| crystal | theory | formation energy [eV/atom] |
|---|---|---|
| Y-cesium tin iodide | HSE06 | -1.03 |